Simulation summary

When Ca3 Pb1 Se6 Sn2 (C2/m) is calculated with r2SCAN0, the average volume per atom is 27.1 Å³/atom.